rev-vdW-DF2 gives Ag substituting for one Ir atom 0.7 Å beneath the stepped Ir(211) surface a height of Ag relative to the top atomic plane of the clean surface of -0.04 angstrom, an Ag displacement from the ideal lattice site of 0.73 angstrom, a shortest Ag–Ir distance of 2.77 angstrom, an atoms-in-molecules (AIM) charge of silver of 0.15 e and a greatest distance moved by a host atom of 0.08 angstrom. RPBE on r2SCAN geometries gives an extra Pt atom in amorphous Ti42C17N41 (relaxed from the largest voids, mean over sites) (remark: not checked against measurements; a learned potential made the glass; the glass settled further at some sites) an E_sol (ref. bulk Pt) of 0.63 eV. B2GP-PLYP-D3(BJ)//ωB97X-D3(BJ) predicts that gaseous TaMe2⁻ (triplet, anion of: dimethyltantalum) (remark: a ground state's spin is unsure; spin-contaminated) has an electronic energy of the S = 2 state relative to the S = 1 state of 0.46 eV. r2SCAN+rVV10 gives the reaction [C4H7O]* + Ru(tmm)(CO)3 → [C4H7O]Ru(tmm)(CO)2* + CO (Ru(tmm)(CO)3 = tricarbonyl(trimethylenemethane)ruthenium) at a full inhibitor layer of butanal (bound by butanal → C4H7O* + ½ H2; 3.8 per nm²) on bare Ru(0001) (1.57 nm² cell) (remark: not checked against measurements; from a constrained structure, not a true saddle) an apparent activation energy relative to the separated reactants of 1.73 eV and an activation energy from the adsorbed state of 2.34 eV. transition-state theory on optB88-vdW//r2SCAN+rVV10 gives the reaction [C6H5N]H* + InMe3 → [C6H5N]InMe2* + CH4 (InMe3 = trimethylindium) at a full inhibitor layer of aniline (bound by aniline → C6H6N* + ½ H2; 2.6 per nm²) on bare Mo(110) (1.54 nm² cell, gas at 10 Pa) (remark: not checked against measurements; its electronic state is in doubt; with estimated vibrations) an Arrhenius activation energy for reaction from the adsorbed state (250 °C) of 1.36 eV and a log10 of the rate constant from the adsorbed state in s⁻¹ at 250 °C of -2.3. r2SCAN+rVV10 predicts that the etch step (*O)3Sn(OH) + HF(g) + H2O(g) → (*O)3SnF + H2O(g) + H2O(g) (HF replacing OH, with H2O as the proton's relay; Sn in place of the reacting Si atom) on low-cristobalite SiO2(101) carrying 4.9 single silanol (≡Si–OH) sites per nm² (1.63 nm² cell) (remark: not checked against measurements) has an E(separated products) − E(separated reactants) of -0.09 eV, a reaction energy from separated reactants to adsorbed products of -1.50 eV and a ΔE for desorbing both volatile reaction products of 1.41 eV. LAK on r2SCAN geometries predicts that a Zn atom (bonded to 6 O; 3.35 Å from the defect) at an O vacancy holding one H (charge +1; as H on metal; the missing O was bonded to 1 In and 3 Zn; nearest metals Zn at 1.9 Å, Zn at 1.9 Å, Zn at 1.9 Å, In at 2.4 Å and Zn at 3.4 Å) in amorphous oxide with a metal composition of In:Ga:Zn = 1:1:4 (remark: such values missed their lab check; a learned potential made the glass) has a zinc-67 quadrupolar coupling C_Q of 15.2 MHz. RPBE//r2SCAN+rVV10 predicts that the reaction B2H6(g) → BH3* + BH3(g) (dissociative adsorption) at the two atoms of one dimer (bare Si and bare Si) on otherwise Br-saturated Si(001)(2×1) (2.36 nm² cell) (remark: r2SCAN+rVV10 missed its lab check on barriers; the saddle covers only part of the step) has an activation barrier relative to the adsorbed state of 0.23 eV, a TS energy vs. separated reactants of 0.41 eV and an overall reaction barrier, maximum energy rise from any state to a subsequent state, including product desorption of 0.41 eV. PBE0-D3(BJ) gives the gas-phase reaction Hf(MeCp)(OMe)3 → Hf(MeCp)(OMe)2 + OMe an interatomic distance from hafnium to the oxygen atom of the leaving ligand in the reactant of 1.927 angstrom, a total bond order to the leaving ligand (Wiberg-Mayer analysis) of 0.97, a relaxed stretching force constant of the bond being broken of 345 N/m, a total Bader charge of the departing ligand in the reactant complex of -0.67 e and an electronic dissociation energy to unrelaxed fragments of 492 kJ/mol. harmonic transition-state theory on optB88-vdW//rev-vdW-DF2 predicts that the reaction W(CO)* → W* + CO* on Si-terminated tetragonal WSi2(112) (remark: the same calculation in rev-vdW-DF2 missed its lab check on barriers) has a log10 of the forward rate constant in s⁻¹ at 200 °C of -1.4, a log10 of the forward rate constant in s⁻¹ at 300 °C of 1.0, a log10 of the forward rate constant in s⁻¹ at 400 °C of 2.6 and a log10 of the backward rate constant in site⁻¹ s⁻¹ at 300 °C and unit coverages of 13.0. HSE06 ΔSCF on r2SCAN+rVV10 geometries gives a surface Al atom (bonded to 5 O; 1.4 Å below the adsorbate-free surface's top heavy atom) beside the adsorbed product of the step O-H* + MoCl5 → O-MoCl4* + HCl on hydroxylated α-Al2O3(0001), with 15.3 bridging OH per nm² (coverage 0.73 per nm²) (remark: its lab check passed, but had no case like this; the product may have lower forms) an Al 2p3/2 chemical shift referenced to the substrate's own Al 2p3/2 line of 0.36 eV. ωB97M(2)//PBE0-D3(BJ) gives the gas-phase reaction Sb(OEt)3 → SbH(OEt)2 + MeCHO (remark: not checked against measurements) an enthalpy of activation at 298 K (one step) of 184.2 kJ/mol.